Simulation summary

Task: estimate the PBEsol result for Al₂STe₂ in No. 44.
Answer: m_e* 0.38 m₀

Task: estimate the r²SCAN result for Al₄As₂GaN₃ in No. 5.
Answer: m_e* 0.33 m₀

Q: What does HSE06+D3(BJ) give for ordered WSe₀.₇₅S₀.₇₅Te₀.₅ in No. 1?
A: The m_e* is 0.41 m₀.

Task: estimate the PBEsol result for CdLi₂Se₄Si in No. 82.
Answer: m_e* 0.25 m₀

Task: estimate the LDA result for AgF₆KZr in No. 149.
Answer: m_e* 0.69 m₀

Task: estimate the r²SCAN result for ordered Sc₀.₂Ga₀.₈N in No. 119.
Answer: m_e* 0.22 m₀

Task: estimate the mBJ result for CCs₂N₂ in No. 12.
Answer: m_e* 0.97 m₀

Q: What does HSE06 give for Sc₂Se₃ in No. 167?
A: The m_e* is 0.97 m₀.

Q: What does rMS-RPBEl give for Ga4AlAs5 in R3m?
A: The m_e* is 0.05 m₀.

Q: What does rVV10 give for ordered Hf₀.₂Zr₀.₈Se₂ in No. 164 (remark: doubtful: the gap is so narrow that the bands may be inverted)?
A: The m_e* is 0.49 m₀.

Task: estimate the MS0 result for CaNO₂Ta in No. 99 (remark: doubtful).
Answer: m_e* 0.61 m₀

Task: estimate the SOGGA result for YSc2InN4 in P4/mmm.
Answer: m_e* 0.10 m₀

Task: estimate the r2SCAN+D3(BJ) result for CN₂OS₂ in No. 19.
Answer: m_e* 2.35 m₀

Task: estimate the PBEsol result for InGa3Al4As8 in R3m.
Answer: m_e* 0.06 m₀

Q: What does PBEsol+D3(BJ) give for AlPOTe3 in P1?
A: The m_e* is 0.61 m₀.

Task: estimate the r2SCAN+rVV10 result for Pb2Ge3SeTe4 in Imm2.
Answer: m_e* 0.16 m₀